[rev-vdW-DF2] bare rutile TiO2(110), ordered monolayer of the phosphonic acid C11H26NO3P (R-PO(OH)2 → RPO3H* + H*, R = 11-aminoundecyl, H* on a surface anion), 5.23 molecules per nm², 2 per cell (remark: this kind of calculation missed its lab check; sensitive to the slab's thickness; such changes were mostly too negative; not every molecule is bonded to the surface; protons moved, so the layer isn't quite the equation's product): change in work function on coating (the step in the vacuum level, with no band bending) = -1.18 eV
[PBEsol on HSE06 geometries] cubic Y2O3 (Ia-3), Cu on Y's site, charge -1, spin 1/2, on the Y site with 6 O at a mean 2.28 Å, about C1 symmetry, nucleus: Cu with 4 O at 1.96 to 2.13 Å, part of the defect and with the most spin (remark: transition-metal guests' couplings missed their lab check; the orbital term is left out, and may be large): axial ⁶³Cu hyperfine coupling b (A∥ = a + 2b) = -208 MHz
[rev-vdW-DF2] single Ag-for-N substitution in the top atomic plane of a TiN(100) slab, optimized geometry has Ag off its nominal site: height of Ag above the clean surface's top atoms = 1.65 Å, displacement of Ag from the lattice site = 1.65 Å, distance from Ag to the nearest Ti = 2.86 Å, distance from Ag to the nearest N = 3.40 Å, Bader charge of Ag = -0.63 e, largest displacement of a host atom = 0.14 Å
[B3LYP-D4/C-PCM] first transition state in the aqueous oxidation of the Si-Si bond of SiH(SiH3)(OH)-SiH3 (a cluster model of silicon) by H2O2 with NH3, 3 further explicit waters, etchant at 1 mol/L, its parts already together, multistep oxidation; at this point: Si-O forms and H transfer: Si-Si distance (bond to the leaving group) = 2.350 Å, magnitude of the imaginary frequency = 774 cm-1, Si-O distance (forming bond) = 2.671 Å, angle between the forming bond and the bond to the leaving group = 77 degrees
[r2SCAN ΔSCF] non-crystalline In-Ga oxide of metal composition In:Ga = 1:2, O atom (of a hydroxyl; neighbours Ga at 1.96 Å (which has 5 O), In at 2.17 Å (6 O), In at 2.64 Å (7 O); H at 1.000 Å; 1.0 Å from the defect) at an O vacancy holding two H (charge +2; as one H on metal and a hydroxyl; the missing O was bonded to 1 In and 2 Ga; nearest metals Ga at 1.9 Å, In at 2.2 Å, Ga at 2.5 Å, Ga at 2.8 Å and Ga at 3.6 Å) (remark: a learned potential made the glass; without the cell's charged background, about 0.2 eV higher per unit of positive charge): core-level O 1s binding-energy shift (relative to its element's mean in the defect-free film) = 0.88 eV
[rev-vdW-DF2 on r2SCAN+rVV10 geometries] amorphous hydrogenated silicon with 10 at.% hydrogen content (simulated as H12Si108), reaction Si-H + NH3 → Si-NH2 + H2 of one molecule with one Si-H bond, at a 1.5 Å bond chosen as representative, where the Si under attack has one H neighbor at 1.50 Å and three Si at 2.30, 2.32 and 2.32 Å, and the leaving H is bound to 1 Si (remark: the same calculation in r2SCAN+rVV10 missed its lab check on reaction energies; a learned potential made the glass; some cells of the glass have a lower form): reaction energy (from the free gas and the empty glass, with the by-product removed to the gas, negative if favourable) = -0.30 eV
[rev-vdW-DF2] bare monoclinic HfO2(001) substrate, ordered monolayer of the phosphonic acid C7H9O3P (R-PO(OH)2 → RPO3H* + H*, R = benzyl, H* on a surface anion), packing density 2.53 molecules/nm², 2 per supercell (remark: protons moved, so the layer isn't quite the equation's product; includes a rearrangement of the surface): mean number of bonds to the surface = 4 per molecule, mean bond length from the molecule's O to the surface's Hf = 2.25 Å
[HSE06] hexagonal La2O3 (#164), substitutional bismuth on the lanthanum site (Bi_La), total spin moment of 0 μB in the +2 charge state and 1 μB in the +1 charge state (remark: one charge is never the lowest (negative U); the host also self-traps holes; such energies were too low in their lab check): vertical photoionization energy (hole release from charge +2) = 3.42 eV
[HSE06 ΔSCF] epitaxial Al0.25Ga0.75N constrained to the in-plane lattice of its GaN(0001) substrate, Ga atom (bonded to 3 N at 1.87 Å; 2.4 Å from the defect's centre; 4.3 Å into the Al0.25Ga0.75N from the interface at the Ga face (0001) of GaN) at an N vacancy (charge +3; 3.5 Å into the Al0.25Ga0.75N from the interface at the Ga face (0001) of GaN) in a stack (remark: atoms' shifts narrowly missed their lab check; one small model of the interface; the alloy is an ordered stand-in): core-level Ga 2p binding-energy shift (relative to the same atom without the defect) = 1.91 eV
[r2SCAN+rVV10] polar orthorhombic (Pca21) ZrO2 with Y on 6.25% of the cation sites and V on 6.25% of the cation sites, stress-free, one quasi-random Zr28Y2V2O64 cell: mean Born effective charge of Y = 4.08 e, mean Born effective charge of Zr = 5.41 e, mean Born effective charge of V = 5.61 e, mean Born effective charge of O = -2.67 e
[r2SCAN] Si, cadmium substitutional (Cd_Si), total spin moment of 2 μB in the 0 charge state and 1 μB in the -1 charge state (remark: the spin is unsure; such values missed their lab check): emission width at 0 K (hole capture at charge -1) = 0.07 eV
[r2SCAN+rVV10//rev-vdW-DF2] ScCp2Cl adsorbed on Al/Sc-terminated Al3Sc(111) precovered with 6.9 Cl per nm², A = 2.03 nm² (remark: the same calculation in rev-vdW-DF2 missed its lab check on clean surfaces; an adsorbed state may be short-lived): adsorption energy (negative if bound) = -1.18 eV, change in adsorption energy from the clean surface (positive if weaker) = 0.23 eV
[HSE06] SiO2/Al0.25Ga0.75N stack with interfaces on the polar Al0.25Ga0.75N faces, N atom (bonded to 1 Al at 1.81 Å and 3 Ga at 1.92 to 2.02 Å; 2.0 Å from the defect's centre; 1.5 Å into the Al0.25Ga0.75N from the interface at the metal face (0001) of Al0.25Ga0.75N) at a Ga dangling bond (backed by three N) (charge 0; spin moment 1 μB; 0.5 Å into the Al0.25Ga0.75N from the interface at the metal face (0001) of Al0.25Ga0.75N) in a stack (remark: one small model of the interface): intrinsic-atomic-orbital (IAO) charge of N (ground state) = -0.94 e
[HSE06] wurtzite AlN (P63mc), C on N's site next to Ga on Al's site, charge 0, spin 1/2, about C1 symmetry, nucleus: C with 1 Ga at 1.93 Å and 3 Al at 1.94 to 2.04 Å, part of the defect and with the most spin: isotropic ¹³C hyperfine coupling a = 23.5 MHz, axial ¹³C hyperfine coupling b (A∥ = a + 2b) = 55.9 MHz, net spin on the atom (in its Voronoi cell) = 0.616 electrons, net s spin on the atom (in its PAW sphere) = 0.014 electrons, net p spin on the atom (in its PAW sphere) = 0.315 electrons
[rev-vdW-DF2] Al(CH3CH(CH2)CH3)2Cl adsorbed on Al/Cu-terminated η2-CuAl(001) (axes b < c < a) (remark: this method missed its lab check): adsorption energy (negative if bound) = -1.96 eV, formation energy (against Al(s), CH4(g), HCl(g) and H2(g)) = 2.05 eV
[r2SCAN] amorphous In-Zn oxide (In:Zn = 1:5), O atom (bonded to 2 In and 2 Zn; 2.92 Å from the defect) at an O vacancy holding two H (charge +2; as one H on metal and a hydroxyl; the missing O was bonded to 4 Zn; nearest metals Zn at 1.7 Å, Zn at 2.0 Å, Zn at 2.2 Å, Zn at 2.6 Å and In at 3.1 Å) (remark: such values missed their lab check; a learned potential made the glass; includes a lasting rearrangement of the glass): quadrupole coupling C_Q of ¹⁷O = 2.23 MHz, field-gradient asymmetry η = 0.74
[ωB97M-V//ωB97X-D3(BJ)] the gas-phase protolysis RuCp2 + CH3SH → Ru(CH3S)Cp + CpH (remark: this method missed its lab check on transition metals' reaction enthalpies): reaction enthalpy at 298 K = 214.7 kJ/mol, Gibbs energy of reaction at 100 °C and 1 bar = 201.3 kJ/mol, Gibbs energy of reaction at 200 °C and 1 bar = 198.0 kJ/mol, Gibbs energy of reaction at 300 °C and 1 bar = 194.9 kJ/mol, Gibbs energy of reaction at 400 °C and 1 bar = 191.9 kJ/mol
[r2SCAN+rVV10 on rescaled rev-vdW-DF2 geometries] B penetration into CoSi2(110) (Co/Si termination), B coverage 1.2 atoms/nm², from the most stable surface site to the most stable subsurface site up to 2.15 Å deep (remark: not checked against measurements): overall barrier (without zero-point energy) = 0.56 eV
[r2SCAN+rVV10] one Cl atom on free-standing pristine graphene, where it lands (remark: the spin state depends on the k-mesh): net spin moment = 0.75 μB
[rev-vdW-DF2] reaction N2H4* → 2 NH2* on Ru(10-15) precovered with 2.2 tmm per nm², 1.35 nm² cell, tmm: trimethylenemethane (remark: this method missed its lab check on clean surfaces' barriers; the layer rearranges into a lower form than its reference; the layer has a lower arrangement that the search missed; counts from the reactant's rearranged layer; the search may have missed a lower arrangement of the layer): activation barrier from the adsorbed reactant = 0.49 eV
[r2SCAN] Ga1 P1, cadmium-vacancy pair (Cd_Ga–V_Ga), net charge -2 e (remark: such values missed their lab check, which had only other elements; one k-point can split like atoms by about 0.3 eV): initial-state P 2p binding-energy shift from the perfect crystal (one atom 1.5 Å from the defect's centre) = -0.07 eV, initial-state P 2p binding-energy shift from the perfect crystal (mean over 2 atoms 2.8 Å from the defect's centre) = -1.40 eV, initial-state P 2p binding-energy shift from the perfect crystal (mean over 2 atoms 3.2 Å from the defect's centre) = -0.96 eV, initial-state Ga 2p binding-energy shift from the perfect crystal (mean over 2 atoms 3.3 Å from the defect's centre) = -0.46 eV, initial-state Ga 2p binding-energy shift from the perfect crystal (mean over 2 atoms 3.4 Å from the defect's centre) = -0.91 eV, initial-state P 2p binding-energy shift from the perfect crystal (one atom 3.4 Å from the defect's centre) = 0.33 eV
[rev-vdW-DF2//r2SCAN+rVV10] H-covered Ge(110) with one adatom bound to each topmost Ge, etch step (*Ge)(*GeH)GeF2 + HF(g) + H2O(g) → (*GeH)GeF3 + *GeH + H2O(g) (HF breaking the Ge-Ge back bond, with H2O as the proton's relay; once the site has reacted with 1 HF), in-plane cell area of 1.36 nm² (remark: not checked against measurements): co-adsorption energy of both molecules before reaction (negative if bound) = -0.95 eV, reaction energy (from the separated reactants to the separated products, at the best site found) = -0.49 eV
[r2SCAN+rVV10] adjacent Nb-on-W and P-on-S substitution pair in suspended monolayer 2H-WS2 (remark: not checked against measurements): formation energy when neutral (from bcc Nb, black P, bcc W and α-S) = 1.52 eV
[RPBE//rev-vdW-DF2] Si3H8* → SiH3SiH2SiH2* + H* on a CoSi(100) slab (Co/Si-terminated) with a preadsorbed EtCp coverage of 1.9 nm⁻², A = 1.56 nm² (remark: the barrier may be too low, as DFT didn't follow the whole path; the clean surface's cell may differ in width; the clean surface's value is doubtful): energy of the transition state less that on the clean surface, both relative to the gas = 0.75 eV
[r2SCAN+rVV10] bare α-Al2O3(0001), band of the Al-O stretch of O bonded to three Al and Hf (mixed with the antisymmetric Al-O stretch of O bonded to three Al and Hf; Hf-O stretch of O bonded to three Al and Hf; one mode per cell) at the reacting site after the step HfCl4 → HfCl3* + Cl*, 1.4 nm² cell (remark: such values missed their lab check in r2SCAN+rVV10; other bonds also changed, which the equation doesn't show; the product may have lower forms): harmonic wavenumber = 760 cm-1
[PBEsol] VN (Fm-3m), in shear on (111) along [11-2], other stresses relaxed (remark: in r2SCAN the structure is unstable, or nearly so, even before it's strained): true shear stress (at 42% shear strain) = 51.2 GPa, true shear stress (at 45.5% shear strain) = 52.6 GPa, true shear stress (at 49% shear strain) = 53.1 GPa, true shear stress (at 52.5% shear strain) = 52.9 GPa, true shear stress (at 56% shear strain) = 52.0 GPa, true shear stress (at 59.5% shear strain) = 50.0 GPa
[r2SCAN] Ir1 Si1 (#62), vacancy-mediated titanium diffusion, Ir-site species + V_Ir pair, cell setting with b < a < c: Bader charge of Ti (at the transition state) = 1.49 e, magnetic moment of Ti (at the transition state) = 0 μB, relaxation volume (at the transition state) = 0.2 Å³, shortest Ti-Si distance (at the transition state) = 2.49 Å, shortest Ti-Ir distance (at the transition state) = 2.67 Å
[CCSD(T)//ωB97X-D3(BJ)] gas-phase dissociation Co(EtCp)H → CoH + EtCp (remark: not checked against measurements; spin-contaminated): bond dissociation energy at 0 K = 3.65 eV
[DD-PBE0 on HSE06 geometries] Ga1 N1, boron-beryllium pair (B_Ga–Be_i), charge +1, spin 1/2, about Cs symmetry, nucleus: Be with 3 N at 1.62 to 1.80 Å, 1 B at 1.89 Å and 3 Ga at 2.38 to 2.54 Å, part of the defect, 1.89 Å from the atom with the most spin (remark: this charge is never the stable one): isotropic ⁹Be hyperfine coupling a = 0.36 MHz, axial ⁹Be hyperfine coupling b (A∥ = a + 2b) = -0.73 MHz, quadrupole coupling eQVzz/h of ⁹Be = -1.24 MHz, net spin on the atom (in its Voronoi cell) = 0.024 electrons
[r2SCAN] amorphous 1:3:6 indium-gallium-zinc oxide, Zn atom (with a share of the trapped electrons; neighbours O at 1.96, 2.02 and 2.03 Å; nearest metal Zn at 2.40 Å; 1.83 Å from the defect) at an O vacancy holding one H (charge -1; as H on metal; the missing O was bonded to 4 Zn; nearest metals Zn at 1.6 Å, Zn at 1.8 Å, Zn at 1.8 Å, Zn at 2.3 Å and Zn at 3.1 Å) (remark: not checked against measurements; a learned potential made the glass; metals trap two of the electrons, and in HSE06 such forms are almost never as stable as charge +1; without the cell's charged background, about 0.2 eV higher per unit of positive charge; with the core hole its sign may differ): initial-state Zn 1s binding-energy shift (relative to its element's mean in the defect-free film) = 0.39 eV, initial-state Zn 1s binding-energy shift (relative to the same atom without the defect) = 0.63 eV
[G0W0@ωB97X-D3(BJ)//ωB97X-D3(BJ)] gaseous Au(PMe3), name: (trimethylphosphine)gold (remark: not checked against measurements): binding energy of occupied level 1 (counted from the highest, with levels of like energy grouped) = 5.6 eV, binding energy of occupied level 2 (counted from the highest, with levels of like energy grouped) = 8.7 eV, binding energy of occupied level 3 (counted from the highest, with levels of like energy grouped) = 9.0 eV, binding energy of occupied level 4 (counted from the highest, with levels of like energy grouped) = 9.8 eV, binding energy of occupied level 5 (counted from the highest, with levels of like energy grouped) = 10.1 eV, binding energy of occupied level 6 (counted from the highest, with levels of like energy grouped) = 11.8 eV
[r2SCAN+rVV10] Ca-Ti co-doped wurtzite AlN with 16.7% Ca and 16.7% Ti on the cation sites, (0001) film, biaxial strain ε = -2%, one quasi-random cation arrangement in an Al32Ca8Ti8N48 cell: mean Bader charge of Ca = 1.43 e